Compound; Case; Theory; Remark; Energy of the Mo interstitial or interstitialcy above the most stable state of Mo there [eV]
Mo diffusion along the coincidence interface of Ru(0001) with O-terminated α-quartz SiO2(0001); 13:4 surface unit cells, twist angle 13.9°, in-plane strain in SiO2 of -0.9% and -0.9%; PBEsol; "the same calculation in r2SCAN missed its lab check; an idealized interface; metastable, as the host can rebuild around the defect"; 0.86